Simulation summary

r2SCAN+SOC run on In2ZnMg6 [P-62m] finished: density of electronic states g(E) within roughly 0.4 eV on either side of the Fermi level = 0.364 states/eV per atom
r2SCAN+rVV10 run on SnSbAs2 [R3m], Pb(Sn), 1 in 7 finished: cell parameter a = 3.961 Å, cell length c = 22.66 Å, doped-site bond distance d_avg, averaged over the 3 nearest neighbours = 2.836 Å, change in average atomic volume = -0.161 %